First-principles data

formula	symmetry	system	functional	remark	Fermi contact term for ⁶⁹Ga [MHz]	b(⁶⁹Ga) (axial hf term, A∥ = a + 2b) [MHz]
wurtzite GaN	P63mc	F on N's site next to Fe on Ga's site, charge +2, spin 5/2, about Cs symmetry, nucleus: Ga with 4 N at 1.94 to 1.95 Å, 3.23 Å from the atom with the most spin	PBEsol on HSE06 geometries	the isotropic part lacks core polarization	10.6	1.98